Computed values

compound & system & functional & N↑ − N↓ summed over all Ru atoms [electrons] & N↑ − N↓ summed over all Si atoms [electrons] \\
\hline
Si-I & Ru interstitial defect (Ru$_{i}$), defect charge +1, total spin 1/2, point symmetry close to D2d & HSE & 0.60 & 0.40 \\